Computed values

SrPdGa3 (Cmcm) | r2SCAN | bare Drude plasma energy: 4.11 eV | minimum unscreened ħω_p over polarizations: 3.66 eV | lowest-energy plasmon: 12.49 eV | plasmonic quality factor −ε1/ε2 at 633 nm: 0.44 | solar absorptance αs (opaque): 38 % | luminous transmittance T_lum for a 10 nm thin film: 27 %